[HSE06 hybrid DFT] wurtzite AlN (space group P63mc): theoretical largest gap near EF = 5.613 eV, theoretical occupied-unoccupied gap = 5.613 eV [experimental value: band gap = 6.2 eV (2H, direct)]
[MS1] Cs4KNaAs2 (space group P-6m2): electron effective mass = 0.20 mₑ
[r²SCAN+D3(BJ)-ATM] In2SnTeO8 (space group Cmmm), (100) surface, 10.0 Å film: γ_surf = 2.4 J m⁻²
[r2SCAN meta-GGA] InGa7P5As3 (space group Cm): lattice constant a = 25.92 Å, b-axis length = 3.948 Å, lattice parameter c = 6.850 Å, angle between the a and c axes of the conventional cell = 95.09 deg
[DFT (PBEsol)] Hf2Zr2C2SO (space group P2/m): average volume per atom = 13 Å³ per atom
[DFT (PBEsol)] MgY4In3, (100) film, about 10 Å thick ({110} on the underlying cubic axes), with Pb for the outermost In: electronic DOS in a window of about ±0.2 eV centered on the Fermi energy = 0.840 states/eV per atom
[r²SCAN+D3(BJ)] Cu2As2O7 (copper(II) pyroarsenate) (space group C2/c) (remark: not the ground state): theoretical largest gap near EF = 0.793 eV, theoretical occupied-unoccupied gap = 0.793 eV
[HSE06 hybrid DFT] MgBeCd2Te4 (space group Cm), (010) surface, 6.6 Å film: theoretical minimum direct band gap = 2.614 eV
[DFT (PBEsol)] Ba2ZrTiO6 (space group Fm-3m), La_Zr defect, 1 in 4: lattice constant a = 8.237 Å, avg. dopant–NN distance (6 neighbors) = 2.261 Å, relative change in mean atomic volume = 3.521 %
[TM] La4SnPb3O4 (space group I4mm): average volume per atom = 24 Å³ per atom
[HSE06 hybrid DFT] Sr7Ca3 (space group P-1), Y_Sr defect (site 2 of 4), 1 in 21: substitution energy E_sub = 0.7 eV
[r2SCAN meta-GGA] Tl2Cu2ZrS4 (space group C2/m), (010) surface, 7.4 Å film: electron affinity (EA) = 3.5 eV
[PET-OMat-S (machine-learned potential)] Ti3PtC2 (space group P63/mmc), B substituting for C, 1 in 16: substitution energy E_sub = 1.2 eV
[HSE06 hybrid DFT] Sr2Sn, (001)-oriented slab, about 10 Å thick: ionization energy = 2.7 eV
[HSE06 hybrid DFT] Ca2Zn7Cu5Ge4 (space group Fmm2): electronic DOS in a window of about ±0.4 eV centered on the Fermi energy = 0.241 states/eV per atom, mixing enthalpy with respect to P4/mmm CaCu6Ge2 and P4/mmm CaZn6Ge2 = -37.99 meV/atom
[DFT (PBEsol)] ZrGe2O6, (10-11)-oriented slab, about 12 Å thick (on the ordered crystal's own axes): theoretical minimum direct band gap = 3.258 eV